DD-PBE0 on HSE06 geometries run on ordered Hf0.5Zr0.5O2 [Pc, #7], substitutional Co impurity at the Hf site (CoHf), polar orthorhombic phase, Hf and Zr in alternate (001) planes, charge -1, spin 2, about C1 symmetry, nucleus: Zr with 7 O at 2.00 to 2.29 Å, 3.54 Å from the atom with the most spin (remark: hardly checked against measurements for such a metal; the isotropic part is numerically unsure by about 3 MHz; the isotropic part lacks core polarization) finished: isotropic component of the ⁹¹Zr hyperfine tensor = -1.96 MHz
r2SCAN on HSE06 geometries run on m-ZrO2, substitutional Te impurity at the O site (TeO), charge +1, spin 1/2, on the O site with 3 Zr at a mean 2.09 Å, about C1 symmetry, nucleus: Zr with 6 O at 2.04 to 2.31 Å and 1 Te at 2.71 Å, 2.71 Å from the atom with the most spin (remark: this charge is never the stable one; the isotropic part is numerically unsure by about 3 MHz; the isotropic part lacks core polarization; in a test radical the isotropic part was over 25% off the all-electron value) finished: isotropic component of the ⁹¹Zr hyperfine tensor = -61.0 MHz